When TaW3 in Fm-3m is calculated with r2SCAN, the ΔH_f is -0.09 eV/atom.
When Li4Cu2Te3 in P-3m1 is calculated with r2SCAN+D4, the elastic shear modulus is 19 GPa and the E is 49 GPa.
When Pb2AlTaO6 in Fm-3m is calculated with HSE06, the atomic volume is 12.0 Å³ per atom.
We ran r2SCAN on YIrN2 in R-3m and found that its elastic shear modulus is 169 GPa and its E is 416 GPa.
When the (110) facet of BeMoO4 in F-43m is calculated with PBEsol, the valence band maximum below the vacuum level is 8.34 eV.
When Ag3Au3Ge4Si6P12 in R3m is calculated with r2SCAN, the ΔH_f is -0.16 eV/atom.
When IrGe2 in Cmce is calculated with r2SCAN+rVV10, the ΔH_f is -0.23 eV/atom.
We ran G0W0@r2SCAN, with spin-orbit coupling where it matters, at 300 K on Pd2HfS6 in P-3m1 (start: r²SCAN, carriers: electrons) and found that its conduction-band density of states mass from G₀W₀ is 2.96 m0.